Computed values

Crystal	Symmetry	Case	Theory	Result
Al1 In1 O3	Cm	-	DFT (PBEsol)	formation energy -2.2 eV per atom
Mg5Zn2O7	C2/m	Cu substituting for Mg (site 1 of 3), 10% Cu	PBE+U+D3	calculated energy gap between occupied and unoccupied states 1.513 eV
(110)-oriented zinc-blende SiGe surface	-	slab thickness 7.8 Å, H-passivated	HSE06@PBE	ionization potential 4.9 eV
Mg3 N6 Si1 Sn2	P31m	-	DFT (PBE)	maximum phonon frequency at Γ (simulation cell) 935.2 1/cm; mixing energy relative to MgSnN₂ and MgSiN₂ in the P3m1 structure -33.25 meV atom⁻¹